Within PET-OMat-S (machine-learned potential), HfMoCo4 [F-43m] (remark: without LO-TO splitting) is found to have a top optical phonon of 340 cm⁻¹.

ZrSnS4 [P2/m] (at 0.5 GPa) was studied in LDA (remark: without LO-TO splitting), where its top optical phonon equals 337 cm⁻¹.

Th2SbN2 [I4/mmm] (biaxially strained by -1% in the (001) plane) was studied in CHGNet 0.3.0 (machine-learned potential) (remark: without LO-TO splitting), where its top optical phonon equals 444 cm⁻¹.

InGaPAs [R3m] (+2.4% biaxial strain in the (0001) plane, other dimensions held) was studied in GFN1-xTB (tight binding) (remark: without LO-TO splitting), where its top optical phonon equals 303 cm⁻¹.

CaCoO2 [P4/mmm] was studied in PBE (remark: without LO-TO splitting), where its top optical phonon equals 600 cm⁻¹.

Within GFN1-xTB (tight binding), Pt7Au [Fm-3m] (remark: without LO-TO splitting) is found to have a top optical phonon of 160 cm⁻¹.

RePdAgIn [F-43m] was studied in revPBE (remark: without LO-TO splitting), where its top optical phonon equals 158 cm⁻¹.

Within PET-OMat-S (machine-learned potential), W7Co [Im-3m] (remark: without LO-TO splitting) is found to have a top optical phonon of 221 cm⁻¹.

Within PBEsol, AgCrO2 [R-3m] (on the lattice of NaCrO2) (remark: without LO-TO splitting) is found to have a top optical phonon of 564 cm⁻¹.

InAl3O6 [R3] was studied in PBE (remark: without LO-TO splitting), where its top optical phonon equals 685 cm⁻¹.

Within rev-vdW-DF2, CrSe2 (chromium diselenide) [P6_3/mmc] (remark: without LO-TO splitting) is found to have a top optical phonon of 394 cm⁻¹.

Within r2SCAN, Lu2AgTl [Fm-3m] (at 6 GPa) (remark: doubtful: the pseudopotential, basis or grid may have caused an error; without LO-TO splitting) is found to have a top optical phonon of 115 cm⁻¹.